First-principles data

| Compound | System | Method | Remark | Quadrupole coupling C_Q of ¹⁷O [MHz] | Field-gradient asymmetry η |
|---|---|---|---|---|---|
| amorphous InGaZnO4 | O atom (neighbours Ga at 1.85 Å (which has 4 O), Zn at 2.04 Å (5 O), In at 2.22 Å (5 O), Zn at 2.37 Å (5 O); 3.62 Å from the defect) at an O vacancy holding one H (charge -1; as H on metal; the missing O was bonded to 3 In and 1 Zn; nearest metals Zn at 1.7 Å, In at 2.0 Å, In at 2.3 Å, In at 2.3 Å and Zn at 3.0 Å) | r²SCAN | such values missed their lab check; a learned potential made the glass; it may ionize in a larger cell; metals trap two of the electrons, and in HSE06 such forms are almost never as stable as charge +1 | 3.31 | 0.85 |